First-principles data

- trigonal Zr10AlSi6Sn (P-31m, trigonal): GGA-PBEsol formation energy -0.76 eV per atom
- tetragonal ordered EuHf0.75Ti0.25O3 (P4/mmm, tetragonal): PBE+U formation energy -3.69 eV per atom
- C15b Laves phase MgCu4Sn: GGA-PBE formation energy -0.13 eV per atom
- trigonal Hf3Se2Te4 (P3m1, trigonal): DFT-LDA (remark: doubtful: it includes the strain energy of another functional's geometry) formation energy -0.98 eV per atom
- β-Mg2P2O7 (C2/m, monoclinic): GGA-PBEsol formation energy -2.65 eV per atom
- monoclinic Hf2CN (C2/m, monoclinic): GGA-PBE formation energy -1.42 eV per atom
- KBiS2 (R-3m): PET-MAD-S 1.6+D3(BJ) (machine-learned potential) formation energy -1.04 eV per atom
- hexagonal MoTaS4 (molybdenum tantalum sulfide) (P-6m2, hexagonal): PET-OMat-S (machine-learned potential) (remark: doubtful: it includes the strain energy of another functional's geometry) formation energy -0.94 eV per atom